First-principles data

Within CCSD(T)//ωB97X-D3(BJ), the gas-phase dissociative ionization e⁻ + AcOEt → CH3CHOC(O)CH3⁺ + H + 2 e⁻ (parent molecule: ethyl acetate) is found to have a 0 K thermochemical threshold energy of 10.79 eV.
A substitutional La impurity at the Sr site in cubic strontium titanate [No. 221] was studied in DD-RSH-CAM (remark: a further charge may be stable; this method missed its lab check), where its highest stable charge state equals 1 e and its minimum stable charge state equals 0.00 e.
β-phase Si3N4(0001) with 6.0 nm⁻² NH2 and 6.0 nm⁻² NH, with 0.7 nm⁻² NH2 exchanged for Cl (1.50 nm² cell) was studied in r²SCAN+rVV10, where its highest occupied state of the slab's upper half relative to the vacuum level equals -4.66 eV and its lowest empty level of the top half of the slab, measured from vacuum equals -0.58 eV.
Within r2SCAN meta-GGA, Ca and Hf co-doped wurtzite AlN (8.33% and 8.33% of cation sites, respectively) ((0001) film at +1% biaxial strain, one quasi-random Al40Ca4Hf4N48 cell) (remark: not checked against measurements) is found to have a piezoelectrically stiffened longitudinal sound velocity along the c axis of 8.73 km/s.